Simulation summary

formula, symmetry, system, functional, remark, result
a-InGaZnO4 (6.9 OH/nm²), -, "band of the O-H stretch of OH bonded to Ga (one mode per cell) at the reacting site before the step O-H* + O-Si(SiCl3)Cl2* → (O)2Si(SiCl3)Cl* + HCl (earlier: Si2Cl6 binds at O-H and loses Cl as HCl; SiCl3 = trichlorosilyl), cell covering 1.2 square nanometres", r²SCAN+rVV10, "such values missed their lab check in r2SCAN+rVV10; one small patch, and a learned potential made the glass", harmonic wavenumber 3793 cm-1; anharmonic wavenumber (Morse estimate) 3607 cm-1; harmonic wavenumber with D in place of H 2762 cm-1
bare Rh(111), -, "band of the C-C stretch of CH bonded to two C and Rh (mixed with the bend of CH bonded to two C and Rh; the highest in wavenumber of 3 such; 2 modes per cell) at the reacting site after the step RuCp2 → Ru(C5H5)* + C5H5*, 1.0 nm² cell", DFT (PBEsol), not checked against measurements; the product may have lower forms, "infrared intensity (per cell, field normal to the surface) 0.0 km/mol"
monoclinic hafnium dioxide, -, "carbon substituting for oxygen paired with tin substituting for hafnium, lowest-energy configuration for each charge state", HSE06 hybrid DFT, its two charges lie on unlike sites or axes; not checked against measurements, transition level above the valence band top at a hydrostatic volume change of -1.5% (+2/-2) 3.037 eV; transition level above the valence band top at a hydrostatic volume change of +1.5% (+2/-2) 3.010 eV; transition level above the valence band top at -2% biaxial strain in the (001) plane (+2/-2) 3.103 eV; transition level above the valence band top at +2% biaxial strain in the (001) plane (+2/-2) 3.004 eV; transition level above the valence band top at -1% strain under uniaxial stress along [100] (+2/-2) 3.078 eV; transition level above the valence band top at +1% strain under uniaxial stress along [100] (+2/-2) 2.954 eV
zincblende aluminum arsenide, "F-43m, cubic", "copper substituting for aluminum, lowest-energy configuration for each charge state", DD-r²SCAN, the spin is unsure; not checked against measurements, "relaxation volume (charge 0) -3.6 Å³; slope of the formation energy with tensile biaxial strain in the (001) plane (charge 0, minimum over orientations) -14 meV/%; slope of the formation energy with tensile biaxial strain in the (001) plane (charge 0, maximum over orientations) 35 meV/%; slope of the formation energy with tensile strain under uniaxial stress along [110] (charge 0, minimum over orientations) -40 meV/%; slope of the formation energy with tensile strain under uniaxial stress along [110] (charge 0, maximum over orientations) 26 meV/%"
"initially bare MgO(100), then modified (O replaced by 2 F: 0.7 per nm²)", -, "recoil ejection of MgF from the surface, kick along the outward normal to the group MgF as a whole with ligands that it shared with its neighbours, which has 4 Mg-O, 1 Mg-F and 1 F-Mg bonds to the surface and whose Mg lies 1.41 Å below the highest atom, 1.41 nm² cell at 0 K", r²SCAN+rVV10 on r²SCAN geometries, not checked against measurements, frozen-atom removal energy (to take neutral MgF far away with every atom frozen) 9.34 eV
polar Pca2₁ phase of Hf0.75Zr0.25O2 with 6.25 cat.% Ba and compensating vacancies on 3.12% of O sites, -, "relaxed lattice parameters and positions (zero stress), one Hf23Zr7Ba2O62 SQS, no configurational averaging", DFT-LDA, not checked against measurements, Hill bulk modulus 199 GPa; Hill shear modulus 101 GPa
low-cristobalite SiO2(101) (single-silanol coverage: 4.9 nm⁻²), -, "band of the O-H stretch of weakly hydrogen-bonded OH bonded to Si (the highest in wavenumber of 3 such; one mode per cell) at the reacting site after the step O-H* + HfCp2Cl2 → O-Hf(C5H5)2Cl* + HCl, cell covering 1.6 square nanometres", DFT (PBEsol), not checked against measurements; the product may have lower forms, "infrared intensity (per cell, field normal to the surface) 100 km/mol"
added In atom in a-Ta3N5, -, mean over the most stable site of each cell, r2SCAN meta-GGA, "not checked against measurements; a learned potential made the glass; charge or spin leaves the guest in some cells; a charge between them is left out, as it didn't stay on the guest", transition level above valence band (+3/+1) 1.34 eV
reaction Ir(CH2CHCHCH2)(Cp)* + O* → Ir(cyclo[CCHCHCHCH])(CH2CHCHCH2)* + OH* on Ir(211) precovered with 7.7 O per nm², -, 1.82 nm² of surface per periodic cell, rev-vdW-DF2, this method missed its lab check on clean surfaces' barriers, activation barrier from the separately adsorbed reactants 0.86 eV
diffusion of the pair of substitutional As and a vacancy on Si sites along the Σ9 (221)[1-10] symmetric tilt grain boundary in diamond-cubic Si, -, charge state 0, DD-PBE0, not checked against measurements, migration barrier (along [11-4]) 1.49 eV
reaction Ru(C6H6)(tmm)* → Ru(CH2C(CH)CH2)(C6H6)* + H* on Ru(0001) precovered with 10.1 O per nm², -, "1.59 nm² cell, tmm: trimethylenemethane", RPBE//rev-vdW-DF2, "the reactant is unbound in this method, so this means little", activation barrier from the adsorbed reactant 1.28 eV
orthorhombic titanium monosilicide, "Pnma, orthorhombic", "isolated [010] wire in vacuum, 1.36 nm in diameter,, 36 atoms/cell, cell formula Ti18Si18", PBEsol on rescaled r²SCAN geometries, this method missed its lab check on elements' work functions, work function 3.98 eV
bixbyite In2O3, Ia-3, "Mg on In's site, on the In site with 6 O neighbours at a mean 2.19 Å, net spin 2 μB at charge +1 and 1 μB at charge 0", r2SCAN meta-GGA, "the same atoms are lower as another defect; one charge would lose its carrier to a band; the host also self-traps holes; from an extrapolated curve; such barriers missed their lab check, and real ones can be far lower", classical capture barrier from the configuration-coordinate curves (hole capture at charge 0) 0.10 eV; Marcus capture barrier (hole capture at charge 0) 0.10 eV
C_O with added H near the a-Al2O3/a-In3GaZn2O8 interface, -, 5.3 Å from interface 1 on the amorphous In3GaZn2O8 side, r2SCAN meta-GGA, one site in one model; includes a wider rearrangement of the stack; an unsure charge correction; the passivant doesn't stay bonded at the defect; its depth differs with its charge; not checked against measurements, binding energy (positive if bound) relative to interstitial H 5.3 Å into the amorphous In3GaZn2O8 (Fermi level at the VBM of amorphous In3GaZn2O8) -0.59 eV; binding energy (positive if bound) relative to interstitial H 5.3 Å into the amorphous In3GaZn2O8 (Fermi level at mid-gap of amorphous In3GaZn2O8) -0.59 eV; binding energy (positive if bound) relative to interstitial H 5.3 Å into the amorphous In3GaZn2O8 (Fermi level at the CBM of amorphous In3GaZn2O8) -0.59 eV
amorphous-phase SnO2, -, "reaction Sn-O + HBr → Sn-Br + H-O of one molecule with one Sn-O bond, one bond selected for low E_product, r = 1.98 Å, θ(Sn–O–Sn) = 125°, nearest neighbors of attacked Sn: 6 O, of leaving O: 2 Sn", r²SCAN+rVV10, a learned potential made the glass; other bonds change too; the molecule falls apart with no barrier; includes a lasting rearrangement of the glass, zero-point correction to the reaction energy (from the free gas and the empty glass) 0.20 eV
an O vacancy with added 2 H near the interface of amorphous HfO2 on amorphous SiO2, -, 2.7 Å into the amorphous HfO2 from interface 1, TASK, one site in one model; the glass itself may hold the carrier; the same calculation in HSE06 missed its lab check, transition level above valence band of amorphous HfO2 (0/-2) 4.47 eV
reaction CuI* + H* → Cu* + HI* on Al/Cu-terminated θ-CuAl2(101), -, -, optB88-vdW//rev-vdW-DF2, this method puts whole depositions too far uphill, reaction energy (each species adsorbed separately) 1.56 eV
"chlorinated α-Al2O3(0001), with 5.1 terminal Cl and 5.1 bridging OH per nm²", -, "etch step *AlCl + HF(g) → *AlCl-F + H (on 1 O) (HF splitting its H-F bond), 1.37 nm² cell", transition-state theory on r²SCAN+rVV10, not checked against measurements; the saddle may be that of another motion, "log10 of the rate of crossing the barrier in s⁻¹ (from the gas at 1 Torr, per free site, 250 °C) 4.4; log10 of the rate of crossing the barrier in s⁻¹ (from the gas at 1 Torr, per free site, 600 °C) 3.6; log10 of the rate constant of crossing the barrier in s⁻¹ (from the adsorbed state, 25 °C) 8.0; log10 of the rate constant of crossing the barrier in s⁻¹ (from the adsorbed state, 250 °C) 9.9; log10 of the rate constant of crossing the barrier in s⁻¹ (from the adsorbed state, 600 °C) 10.9"
hexagonal niobium mononitride, "P-6m2, hexagonal", "vacancy-assisted iridium migration, substitutional on the Nb site, paired with V_Nb", optB86b-vdW on r²SCAN geometries, the same calculation in r2SCAN missed its lab check, activation energy of diffusion at a fixed vacancy concentration 2.02 eV
w-aluminum nitride, -, "zirconium substituting for aluminum paired with hydrogen in an interstitial position, charge +1, spin 1/2, about Cs symmetry, nucleus: Al with 4 N at 1.88 to 1.90 Å, 3.63 Å from the atom with the most spin", HSE06 hybrid DFT, this charge is never the stable one, net spin on the atom (in its Voronoi cell) 0.004 electrons; net s spin on the atom (in its PAW sphere) 0.001 electrons; net p spin on the atom (in its PAW sphere) 0.001 electrons; net d spin on the atom (in its PAW sphere) 0.001 electrons
wurtzite ZnO(10-10) fluorinated to 11.9 F/nm², -, "surface Zn atom (bonded to 2 O and F, and to F of the adsorbate; 2.6 Å below the adsorbate-free surface's top heavy atom) beside reacted MoF6 (split into F5MoO (with O from the slab, on Zn) and F (on Zn)), adsorbed at an areal density of 0.75/nm²", PBEsol ΔSCF on r²SCAN+rVV10 geometries, "its lab check passed, but had no case like this; the surface is metastable, as it has a lower form; its calibration, in a metal, may not carry over; other products may be lower", "core-level Zn 2p3/2 binding energy (from the vacuum level of the adsorbate-free surface, calibrated to one measured line) 1028.23 eV"
amorphous oxide with a metal composition of In:Ga:Zn = 1:4:1, -, "In atom (bonded to 4 O; 3.81 Å from the defect) at an O vacancy holding one H (charge -1; as H on metal; the missing O was bonded to 3 Ga; nearest metals Ga at 1.5 Å, Ga at 2.1 Å, Ga at 2.4 Å, Ga at 3.7 Å and Ga at 3.8 Å)", r2SCAN meta-GGA, "not checked against measurements; a learned potential made the glass; metals trap two of the electrons, and in HSE06 such forms are almost never as stable as charge +1; without the cell's charged background, about 0.2 eV higher per unit of positive charge; with the core hole its sign may differ", initial-state In 1s binding-energy shift (relative to its element's mean in the defect-free film) 0.01 eV; initial-state In 1s binding-energy shift (relative to the same atom without the defect) -0.19 eV
HfSi2, Cmcm, "free-standing 1.18 nm thick (110) film, 20 atomic layers, both faces Si-terminated and cut 0.38 Å above the next Si layer, 300 K, current along [1-10]", RPBE on rescaled r²SCAN geometries, not checked against measurements, ballistic conductance per width 3.16 G₀/nm; ballistic conductance per cross-sectional area 0.205 ×10¹⁵ S/m²; ratio to the bulk's ballistic conductance per area 0.818; ratio to the bulk's conductivity (at the same constant relaxation time) 0.529
amorphous indium-zinc oxide (2:1 In:Zn), -, "In atom (neighbours O at 2.05, 2.18, 2.19, 2.24 and 2.56 Å; H at 1.79 Å; nearest metal Zn at 3.02 Å; 1.79 Å from the defect) at an O vacancy holding two H (charge 0; as two H on metals; the missing O was bonded to 4 In; nearest metals In at 1.9 Å, In at 2.1 Å, In at 2.4 Å, In at 2.6 Å and In at 3.4 Å)", r2SCAN meta-GGA, not checked against measurements; a learned potential made the glass; with the core hole its sign may differ, initial-state In 1s binding-energy shift (relative to its element's mean in the defect-free film) 0.11 eV; initial-state In 1s binding-energy shift (relative to the same atom without the defect) 0.06 eV